Calculated properties

Si-O hydrolysis step in acidic wet etching of SiO2 (modeled by the Si(OSiH3)2F-OSiH3 cluster) with aqueous H3O⁺, microsolvated by 3 extra waters, 1 mol/L etchant, associative route by DLPNO-CCSD(T)/CBS//B3LYP-D4 plus ωB97M-V/SMD solvation (remark: this method missed its lab check; probably too high, as the hydronium must stay beside the bond) -> Gibbs free energy barrier at 25 °C (largest rise from the reactants or any preceding minimum) 113.1 kJ mol⁻¹, common logarithm of the transition-state theory (TST) rate per bond per second in 1 molar etchant at 25 °C -7.0
isolated neutral Si–K diatomic system, for the lowest-energy unrestricted determinant found by scalar-relativistic r²SCAN -> expectation value of S² at a separation of 1.6 Å 0.77, expectation value of S² at a separation of 1.8 Å 0.77, expectation value of S² at a separation of 2 Å 0.77, expectation value of S² at a separation of 2.2 Å 3.75, expectation value of S² at a separation of 2.4 Å 3.75, expectation value of S² at a separation of 2.6 Å 3.75
tetragonal MgRuSn4 [I4/mcm], cell and coordinates from the r²SCAN meta-GGA by r²SCAN + SOC + Boltzmann transport with a constant mean free path (remark: not checked against measurements) -> transverse orbital magnetoresistance Δρ/ρ at Bλ = 100 T nm (averaged over three axes) 4.5 %, transverse orbital magnetoresistance Δρ/ρ at Bλ = 1000 T nm (averaged over three axes) 130 %, longitudinal orbital MR ratio [ρ(B) − ρ(0)]/ρ(0) at Bℓ = 100 T nm, three-axis mean 1.6 %, longitudinal orbital MR ratio [ρ(B) − ρ(0)]/ρ(0) at Bℓ = 1000 T nm, three-axis mean 21 %
the reaction CH2C(N)CHO* + O* → CH2C(N)CO* + OH* on Cu(111) by harmonic transition-state theory on optB88-vdW//rev-vdW-DF2 (remark: the same calculation in rev-vdW-DF2 missed its lab check on barriers) -> lg(kf/s⁻¹) at 200 °C, site-normalised, unit coverages 0.5, lg(kf/s⁻¹) at 300 °C, site-normalised, unit coverages 2.8, lg(kf/s⁻¹) at 400 °C, site-normalised, unit coverages 4.5, log10 of the reverse reaction rate per site in s⁻¹ at unit coverages and 300 °C 4.8